Crystal	Symmetry	Case	Functional	Remark	Result
H_O (one H on an O site) in amorphous In-Hf-Zn oxide with In:Hf:Zn = 3:1:2	-	defect charge 0, H bridging Zn and In at 1.57 and 1.92 Å respectively, H to nearest O 2.30 Å	r²SCAN	a learned potential made the glass	Bader charge of the hydrogen atom -0.42 e
HfZrO4	Pc	La on Zr's site next to W on Hf's site, polar orthorhombic phase, Hf and Zr in alternate (001) planes, charge -2, spin 3/2, about C1 symmetry, nucleus: Zr with 7 O at 2.05 to 2.22 Å, 3.48 Å from the atom with the most spin	PBEsol on HSE06 geometries	hardly checked against measurements for such a metal; the isotropic part is numerically unsure by about 3 MHz; the isotropic part lacks core polarization	isotropic component of the ⁹¹Zr hyperfine tensor -6.05 MHz
Ga-site-doped GaP (F-43m) with 7.7×10²⁰ Ge atoms per cm³ (3.12% of that sublattice)	-	neutral dopants arranged periodically, fixed undoped r2SCAN cell, without spin-orbit interaction	LAK on r2SCAN geometries	not checked against measurements; its carriers are neither clearly free nor bound	calculated mean energy of the majority-spin in-gap impurity band above the valence band maximum 2.20 eV; calculated E_bottom(in-gap impurity band, majority spin) − E_V 1.83 eV; calculated upper edge of the majority-spin impurity band in the gap, measured from the valence band maximum 2.34 eV; degree of filling of the spin-majority impurity band in the forbidden gap 71 %; Ge contribution to the majority-spin impurity band in the band gap 25 %; weight on the first coordination shell of Ge of the majority-spin impurity band (IB) within the bandgap 36 %
the aqueous cleavage of the Si-C bond of Si(OSiH3)(OH)2-CH3 (a cluster model of a low-k organosilicate) by water (helped by NH3)	-	3 further explicit waters, etchant at 1 mol/L, associative path	ωB97M-V/SMD//B3LYP-D4	this method missed its lab check	gas-phase electronic component of the free-energy barrier at 25 °C 81.2 kJ mol⁻¹; continuum solvation contribution to the Gibbs energy of activation at 25 °C 15.6 kJ mol⁻¹; zero-point energy contribution to the Gibbs free energy of activation at 25 °C 1.6 kJ mol⁻¹; thermal enthalpy term in the activation free energy at 25 °C -1.1 kJ mol⁻¹; −TΔS contribution to ΔG‡ at 25 °C 56.2 kJ mol⁻¹
wurtzite GaN	-	Cr atom occupying a Ga lattice site (Cr(Ga)), charge -1, spin 2, about C3v symmetry, nucleus: Ga with 4 N at 1.89 to 1.96 Å, 3.2 Å from the atom with the most spin, mean of 6 alike	r2SCAN on HSE06 geometries	the isotropic part lacks core polarization; in a test radical the isotropic part was over 25% off the all-electron value	isotropic hyperfine parameter a(⁶⁹Ga) 19.0 MHz; axial hyperfine coupling constant b of ⁶⁹Ga (with A∥ = a + 2b) -0.72 MHz
interstitial H near the interface of pseudomorphic Al0.25Ga0.75As on GaAs(001)	-	7.0 Å into the GaAs from interface 2, bonded to 1 As + 1 Ga at charge +1, bonded to 1 Ga at charge -1	HSE06	one site in one model	net spin magnetic moment in charge state 0 1 μ_B; shortest bond length of the H atom, to Ga, charge state 0 1.671 Å; IAO atomic charge of H for the defect in charge state 0 -0.07 e; highest Hirshfeld atomic spin density, on As, q = 0 0.33 μ_B
HF-induced splitting of In(OH)₂(H₂O)-AsH₂ (InAs model cluster) at its In–As bond under aqueous conditions	-	plus 3 explicit H2O, etchant conc. 1 M, route beginning with attachment of the incoming group to the metal	ωB97M-V/SMD//B3LYP-D4	this method missed its lab check; includes the metal's uptake of water; the metal may hold too few waters	electronic energy of TS3 (In-As bond cleavage) relative to the separated reactants -38.7 kJ mol⁻¹
AlHF on Al-terminated Ni₂Al₃(101̄1)	-	-	RPBE//rev-vdW-DF2	the same calculation in rev-vdW-DF2 missed its lab check	ΔE_form with Al(s) and HF(g) as reference states -2.00 eV
NiAl	Pm3̄m, No. 221	La atom occupying a Ni lattice site (La(Ni))	r²SCAN	-	net Bader charge of lanthanum 0.48 e; local magnetic moment on La 0 μ_B; relaxation volume 27.4 Å^3; closest La-Al contact 2.78 Å; closest La-Ni contact 2.87 Å
P-on-In defect near the interface of Al₂O₃ on an In-terminated InP(001) substrate	-	0.9 Å into the InP from interface 1, the upper cation-terminated (001) face of InP against Al2O3, at a site bonded to 2 O + 2 P, Fermi level at the VBM of InP, against black P and tetragonal In	r²SCAN	one site in one model; includes a wider rearrangement of the stack; not converged with the cell's size; not checked against measurements	formation energy for a defect charge of -1 2.24 eV
Nb₄N₃	I4/mmm, No. 139	interstitial Mn atom (Mnᵢ)	RPBE on r2SCAN geometries	not checked against measurements	solution energy of Mn relative to bulk Mn 3.94 eV
HF-induced splitting of GeH₂(SiH₃)-SiH₃ (SiGe model cluster) at its Ge–Si bond under aqueous conditions	-	microsolvated by 2 additional H2O, c(etchant) = 1 mol/L, direct path without an adduct	ωB97M-V/C-PCM//B3LYP-D4	this method missed its lab check; the change with temperature is unreliable; ωB97M-V's barriers for Ge and SiGe are far above those from measured etch rates	log10 of the reaction rate per bond in 1/s from the Eyring equation at 80 °C with 1 M etchant -19.5
Si(110), with one H on each top Si atom	-	etch step OH(g) → OH (on the site's own Si and its neighbour Si), with the surface's Si-Si parted (the first reaction of OH• near the Si-Si back bond of (*Si)(*SiH)2Si(OH)), 1.25 nm² cell	RPBE//r2SCAN+rVV10	not checked against measurements	E(product) − E(separated reactants) -1.55 eV
amorphous indium zinc oxide with an atomic In:Zn ratio of 1:2	-	Zn atom (bonded to 5 O; 3.85 Å from the defect) at an O vacancy holding one H (charge +1; as H on metal; the missing O was bonded to 3 Zn; nearest metals Zn at 1.7 Å, Zn at 1.8 Å, Zn at 2.7 Å, Zn at 2.9 Å and Zn at 3.2 Å)	r²SCAN	not checked against measurements; a learned potential made the glass; without the cell's charged background, about 0.2 eV higher per unit of positive charge; with the core hole its sign may differ	Zn 1s BE shift (initial state only) vs. mean Zn BE of the defect-free film -0.16 eV; initial-state chemical shift of the Zn 1s XPS binding energy from the same atom's defect-free value -0.11 eV
polar Pca2₁ Hf₀.₅Zr₀.₅O₂ containing Er on 6.25% of cation sites together with compensating O-site vacancies on 1.56% of O sites	-	(111) film, 0% biaxial strain, Hf₁₅Zr₁₅Er₂O₆₃ SQS cell, homogeneous polarization switching via the tetragonal phase	LDA	not checked against measurements	activation barrier for ferroelectric switching 42.3 meV per formula unit; ΔE(reversed − initial), same dopant site occupancy 13.1 meV per formula unit; half of the polarisation reversal 2P_s along the c-axis 51.6 μC/cm²
bare tetragonal SrTiO3(001), SrO-ended	-	ordered monolayer of the alcohol C10H5F17O (R-OH → RO* + H*, R = 1H,1H,2H,2H-perfluorodecyl, H* on a surface anion)	rev-vdW-DF2	this kind of calculation missed its lab check	surface coverage that minimizes the energy per molecule (out of 1.65, 2.2 and 3.3) 1.65 molecules/nm²